Simulation summary

* tetragonal CeRuPO (space group #129), (100)-oriented surface, t_film = 6.0 Å: DFT (PBEsol) workfunction 3.8 eV
* cubic Ag (space group #225), (001)-oriented surface, t_film = 8.3 Å: DFT (PBE) workfunction 4.2 eV [lab value: work function = 4.64 eV (fcc, single crystal, (001) face)]
* tetragonal ordered Hf₀.₅Ti₀.₅C (space group #123), (110)-oriented surface, t_film = 6.7 Å: rev-vdW-DF2 workfunction 4.3 eV
* hexagonal BeZrB (space group #187), (11-20)-oriented surface, t_film = 5.1 Å: DFT (PBEsol) workfunction 3.9 eV
* Hf2TiN3 (space group P-3m1), (10-10) surface, 5.4 Å film: DFT (PBE) workfunction 3.9 eV
* hexagonal MoPI (space group #186), two-dimensional structure, 2-layer-thick film: DFT-LDA (remark: doubtful) workfunction 3.7 eV
* TiAl (space group P-6m2), (11-20) surface, 5.8 Å film: DFT (PBE) workfunction 3.4 eV
* orthorhombic WSiGe (space group #59), (010)-oriented surface, t_film = 16.1 Å: r2SCAN meta-GGA workfunction 4.5 eV
* Bi₂InSbS₂Te₄, neutral Bi_S (next to 3 Bi, 2 In and 1 Sb) in a sheet, cell size N_atoms = 20: DFT-LDA (remark: doubtful) workfunction 5.0 eV
* hexagonal BaLu₂Zr (space group #187), (11-20)-oriented surface, t_film = 6.9 Å: DFT (PBEsol) workfunction 2.6 eV
* Pt2Rh, (0001) film, about 14 Å thick ({111} on the underlying cubic axes), with Au for the outermost Pt: DFT-LDA workfunction 5.4 eV
* Bi2Pd (space group I4/mmm), (100) surface, 5.0 Å film: DFT (PBE) workfunction 4.0 eV